Compound	Symmetry	System	Method	Remark	Result
tetragonal LiCuAl$_2$Se$_4$	I-42m	germanium substitutional on aluminum, 1 in 8	DFT-HSE06	-	theoretical gap between the highest occupied and lowest unoccupied levels 0.000 eV
AgBC4N4	P-43m	W substituting for Ag, 1 in 4	DFT-HSE06	doubtful: the run may have ended in a false, metastable or unconverged electronic or spin state	theoretical gap between the highest occupied and lowest unoccupied levels 0.239 eV
hexagonal ordered MoS$_{0.5}$Te$_{1.5}$	P-6m2	neutral molybdenum antisite on the tellurium site (site 1 of 3), 48-atom cell	GAM	doubtful: the moment doesn't fit the electron count, so bands are partly filled on this k-mesh	theoretical gap between the highest occupied and lowest unoccupied levels 0.000 eV
Hf5S8Se2	P3m1	P substituting for S (site 6 of 8), 1 in 24	optB88-vdW	-	theoretical gap between the highest occupied and lowest unoccupied levels 0.000 eV
trigonal Zr$_2$TiSn$_2$Se$_{10}$	P3m1	-	BEEF-vdW	-	theoretical gap between the highest occupied and lowest unoccupied levels 0.161 eV
monoclinic AgGe$_2$As$_3$	Cc	antimony substitutional on arsenic (site 1 of 3), 1 in 18	DFT-HSE06	-	theoretical gap between the highest occupied and lowest unoccupied levels 0.068 eV
Zn3SSeTe	Pm	bismuth dopant on a tellurium site (BiTe) (site 1 of 2), 1 in every 4 substituted	PBEsol+D3(BJ)	-	theoretical gap between the highest occupied and lowest unoccupied levels 0.000 eV
hexagonal GST-147	P-3m1	-	rev-vdW-DF2	-	theoretical gap between the highest occupied and lowest unoccupied levels 0.120 eV
trigonal Sn$_2$GeS$_3$Se$_3$	P3m1	arsenic substitutional on sulfur (site 2 of 3), 1 in 12	HSE06+D3(BJ)	-	theoretical gap between the highest occupied and lowest unoccupied levels 0.000 eV
In3NP2	I-4m2	Ga substituting for In (next to 2 N and 2 P), 1 in 15	DFT (LDA)	-	theoretical gap between the highest occupied and lowest unoccupied levels 0.000 eV
monoclinic CdIn$_4$Sb$_4$S	Cm	germanium substitutional on antimony (site 4 of 4), 1 in 12	rev-vdW-DF2	-	theoretical gap between the highest occupied and lowest unoccupied levels 0.000 eV
SnGe7	P-4m2	-	SG4	-	theoretical gap between the highest occupied and lowest unoccupied levels 0.000 eV
CuB4O7	Cmcm	-	DD-RSH-CAM	-	theoretical gap between the highest occupied and lowest unoccupied levels 9.108 eV; maximum site-projected spin moment 0.900 μ_B
orthorhombic ordered Cd$_{0.5}$Hg$_{0.5}$S$_{0.5}$Te$_{0.5}$	I2$_1$2$_1$2$_1$	neutral mercury antisite on the sulfur site, 32-atom cell	DFT-PBEsol	-	theoretical gap between the highest occupied and lowest unoccupied levels 0.050 eV
ZrO2	C2/m	neutral Zr vacancy (site 2 of 2), 36-atom cell	HISS	-	theoretical gap between the highest occupied and lowest unoccupied levels 3.333 eV; M$_{tot}$ per cell 4 μ_B; maximum site-projected spin moment 0.879 μ_B
monoclinic ZnN$_6$	C2	neutral nitrogen vacancy (site 6 of 8), 42-atom cell	DFT-PBEsol	-	theoretical gap between the highest occupied and lowest unoccupied levels 0.613 eV